BaRhCu2 (R3m); vdW-DF3-opt2; average DOS within approximately ±0.4 eV of the Fermi level: 0.580 states/eV per atom
Ru2BiPb3 (C2/m); r2SCAN; average DOS within approximately ±0.4 eV of the Fermi level: 0.563 states/eV per atom; shear modulus (VRH average): 34.69 GPa; E_Hill: 82.71 GPa; Poisson's ratio from the Hill-averaged bulk and shear moduli: 0.192; longitudinal sound velocity vl (polycrystalline): 2.852 km/s; polycrystalline transverse sound velocity: 1.761 km/s
PtAu2Zn (I-4m2), substitutional Mn on the Pt site, 1 of 8 replaced; r2SCAN; average DOS within approximately ±0.4 eV of the Fermi level: 0.270 states/eV per atom; electron spin polarization in an energy window around EF: -9.13 %; net spin magnetisation per cell: 4.471 Bohr magnetons; max. atomic spin moment ms: 4.311 Bohr magnetons
Co5Ag2Cu (P3m1); PBEsol; average DOS within approximately ±0.4 eV of the Fermi level: 0.868 states/eV per atom; electron spin polarization in an energy window around EF: -59.86 %; shear modulus (VRH average): 67.21 GPa; E_Hill: 179.5 GPa; stiffness matrix element C11: 300.9 GPa; stiffness matrix element C12: 164.9 GPa
Hf2Nb3TiC6 (C2/m); PBEsol; average DOS within approximately ±0.4 eV of the Fermi level: 0.306 states/eV per atom
ScNi6P4 (P-6m2), neutral Ni-on-P antisite (9-fold site), 33-atom cell; LDA; average DOS within approximately ±0.4 eV of the Fermi level: 0.671 states/eV per atom; electron spin polarization in an energy window around EF: -6.69 %; net spin magnetisation per cell: 0.339 Bohr magnetons; max. atomic spin moment ms: 0.241 Bohr magnetons
BaNb4O6 (P4/mmm); HSE06; average DOS within approximately ±0.4 eV of the Fermi level: 0.160 states/eV per atom
Ba3Au2Zn2P4 (P-3m1), substitutional Ga on the Zn site, 1 of 8 replaced; r2SCAN; average DOS within approximately ±0.4 eV of the Fermi level: 0.206 states/eV per atom
Hf4S5Se2Te (Cm), neutral Hf vacancy (next to 3 S, 1 Se and 2 Te), 24-atom cell; rVV10 (remark: doubtful: the average over energy may be far from the value at the Fermi level itself, and can even change the other way); average DOS within approximately ±0.4 eV of the Fermi level: 0.078 states/eV per atom
A15-type V3Ge, substitutional Sb on the Ge site, 1 of 8 replaced; PBEsol; average DOS within approximately ±0.4 eV of the Fermi level: 1.231 states/eV per atom
Sc2HfS4 (Cmmm), neutral S vacancy defect (4-fold site), 28-atom simulation cell; HISS; average DOS within approximately ±0.4 eV of the Fermi level: 0.328 states/eV per atom
vanadium monosulfide (P-6m2), substitutional In on the vanadium site, 1 of 18 replaced; LDA; average DOS within approximately ±0.4 eV of the Fermi level: 0.770 states/eV per atom
V6CrOs4Ru (Imm2); PBEsol; average DOS within approximately ±0.4 eV of the Fermi level: 1.042 states/eV per atom; shear modulus (VRH average): 131.5 GPa; E_Hill: 343.9 GPa; frequency of the highest optical mode at Γ in the computed cell: 308.0 1/cm; E_mix (ref. V6CrRu5 and V6CrOs5, both Immm): -5.631 meV atom⁻¹; Poisson's ratio from the Hill-averaged bulk and shear moduli: 0.308
Hf3Zr3TiN8 (R-3m); r2SCAN+SOC (remark: doubtful); average DOS within approximately ±0.4 eV of the Fermi level: 0.212 states/eV per atom
HfCoNiIn (F-43m), substitutional Fe on the Ni site, 1 of 8 replaced; PBEsol; average DOS within approximately ±0.4 eV of the Fermi level: 0.765 states/eV per atom; electron spin polarization in an energy window around EF: -6.87 %; net spin magnetisation per cell: 4.607 Bohr magnetons; max. atomic spin moment ms: 0.810 Bohr magnetons
HfZn3Ga3 (R-3m); OFR2; average DOS within approximately ±0.4 eV of the Fermi level: 0.280 states/eV per atom